Computed values

Within r²SCAN+rVV10 shifted to the HSE06 gap, C<sub>13</sub>H<sub>13</sub>FN<sub>2</sub>O<sub>3</sub> (P-1, #2) is found to have a refractive index at long wavelengths of 1.79, an electronic permittivity of 3.20, a refractive index at 589 nm of 1.89, a birefringence at long wavelengths of 0.579, a birefringence at 589 nm of 0.754 and an onset of direct absorption at 1 per μm of 3.34 eV.
Within r²SCAN+rVV10 shifted to the HSE06 gap, C<sub>8</sub>H<sub>12</sub>N<sub>2</sub>O<sub>4</sub> (P-1, #2) is found to have a refractive index at long wavelengths of 1.62, an electronic permittivity of 2.63, a refractive index at 589 nm of 1.64, a birefringence at long wavelengths of 0.098, a birefringence at 589 nm of 0.101 and a Abbe number of 40.
Within r²SCAN+rVV10 shifted to the HSE06 gap, Ga<sub>3</sub>Te<sub>3</sub>I (Pnma, #62) is found to have a refractive index at long wavelengths of 2.77, an electronic permittivity of 7.65, a refractive index at 589 nm of 3.09, a birefringence at long wavelengths of 0.070, a birefringence at 589 nm of 0.099 and an onset of direct absorption at 1 per μm of 2.33 eV.
KYP2O6 (C2/c) was studied in r²SCAN shifted to the HSE06 gap, where its refractive index at long wavelengths equals 1.60, its electronic permittivity equals 2.57, its refractive index at 589 nm equals 1.62, its birefringence at long wavelengths equals 0.015, its birefringence at 589 nm equals 0.014 and its Abbe number equals 52.
Ca<sub>5</sub>SiO<sub>4</sub>(PO<sub>4</sub>)<sub>2</sub> (P2<sub>1</sub>2<sub>1</sub>2<sub>1</sub>, #19) was studied in r²SCAN shifted to the HSE06 gap, where its refractive index at long wavelengths equals 1.65, its electronic permittivity equals 2.73, its refractive index at 589 nm equals 1.67, its birefringence at long wavelengths equals 0.010, its birefringence at 589 nm equals 0.010 and its Abbe number equals 68. As measured, Ca5SiO4(PO4)2 (Pnma) has a refractive index of 1.64 (at 589 nm, greatest principal value). As measured, Ca5SiO4(PO4)2 (silicocarnotite, Pnma) has a size of the birefringence of 0.008.
B<sub>6</sub>N<sub>6</sub>H<sub>10</sub> (C2/c, #15) was studied in r²SCAN+rVV10 shifted to the HSE06 gap, where its refractive index at long wavelengths equals 1.65, its electronic permittivity equals 2.72, its refractive index at 589 nm equals 1.67, its birefringence at long wavelengths equals 0.218, its birefringence at 589 nm equals 0.234 and its Abbe number equals 40.
Within r²SCAN+U+rVV10 shifted to the HSE06 gap, Cs<sub>3</sub>Ti<sub>2</sub>Cl<sub>9</sub> (P6<sub>3</sub>/mmc, #194) is found to have a refractive index at long wavelengths of 1.78, an electronic permittivity of 3.18, a refractive index at 589 nm of 1.82, a birefringence at long wavelengths of 0.019, a birefringence at 589 nm of 0.024 and an onset of direct absorption at 1 per μm of 2.73 eV.
RaCl<sub>4</sub> (C2/m, #12) was studied in r²SCAN+rVV10 shifted to the HSE06 gap, where its refractive index at long wavelengths equals 2.03, its electronic permittivity equals 4.10, its refractive index at 589 nm equals 2.13, its birefringence at long wavelengths equals 0.827, its birefringence at 589 nm equals 1.031 and its onset of direct absorption at 1 per μm equals 3.90 eV.
mercury peroxide (C2/m, #12) was studied in r²SCAN+rVV10 shifted to the HSE06 gap, where its refractive index at long wavelengths equals 2.19, its electronic permittivity equals 4.79, its refractive index at 589 nm equals 2.31, its birefringence at long wavelengths equals 0.462, its birefringence at 589 nm equals 0.576 and its onset of direct absorption at 1 per μm equals 2.79 eV.
TlGeClF2 (P21/m) was studied in r²SCAN+rVV10 shifted to the HSE06 gap, where its refractive index at long wavelengths equals 1.93, its electronic permittivity equals 3.71, its refractive index at 589 nm equals 1.99, its birefringence at long wavelengths equals 0.203, its birefringence at 589 nm equals 0.244 and its Abbe number equals 21.
Within r²SCAN+rVV10 shifted to the HSE06 gap, C<sub>13</sub>H<sub>22</sub>N<sub>2</sub>O<sub>2</sub> (P-1, #2) is found to have a refractive index at long wavelengths of 1.62, an electronic permittivity of 2.63, a refractive index at 589 nm of 1.64, a birefringence at long wavelengths of 0.098, a birefringence at 589 nm of 0.104 and a Abbe number of 58.
Within r²SCAN shifted to the HSE06 gap, K<sub>2</sub>CrMoN<sub>4</sub> (P1, #1) is found to have a refractive index at long wavelengths of 3.09, an electronic permittivity of 9.52, a refractive index at 589 nm of 4.78, a birefringence at long wavelengths of 0.086, a birefringence at 589 nm of 0.423 and an onset of direct absorption at 1 per μm of 1.60 eV.
Within r²SCAN shifted to the HSE06 gap, ZnTe<sub>2</sub>O<sub>5</sub> (Pbcn, #60) is found to have a refractive index at long wavelengths of 2.13, an electronic permittivity of 4.52, a refractive index at 589 nm of 2.21, a birefringence at long wavelengths of 0.063, a birefringence at 589 nm of 0.078 and a Abbe number of 19.
Within r²SCAN shifted to the HSE06 gap, RbUSbO6 (Imma) is found to have a refractive index at long wavelengths of 1.90, an electronic permittivity of 3.62, a refractive index at 589 nm of 1.95, a birefringence at long wavelengths of 0.022, a birefringence at 589 nm of 0.032 and a Abbe number of 23.
Within r²SCAN+rVV10 shifted to the HSE06 gap, TiP<sub>2</sub>S<sub>6</sub> (R3, #146) is found to have a refractive index at long wavelengths of 2.74, an electronic permittivity of 7.53, a refractive index at 589 nm of 3.39, a birefringence at long wavelengths of 0.309, a birefringence at 589 nm of 0.500 and an onset of direct absorption at 1 per μm of 2.21 eV.
BaLa<sub>2</sub>(Te<sub>3</sub>O<sub>8</sub>)(TeO<sub>3</sub>)<sub>2</sub> (C2/c, #15) was studied in r²SCAN shifted to the HSE06 gap, where its refractive index at long wavelengths equals 2.01, its electronic permittivity equals 4.03, its refractive index at 589 nm equals 2.06, its birefringence at long wavelengths equals 0.083, its birefringence at 589 nm equals 0.091 and its Abbe number equals 28.